compound; case; method; remark; common logarithm of the reaction probability per surface collision from the gas phase at 300 °C, layer blocking not included
the reaction (CH3)2NNH2* → CH3N(CH2)NH2* + H* on Ru(0001) precovered with 9.8 O per nm²; 1.02 nm² cell; harmonic transition-state theory on rev-vdW-DF2; "this method missed its lab check on clean surfaces' barriers; any barrier to entering the layer is left out; may be too fast, as any rise to the separated fragments isn't counted"; 0.0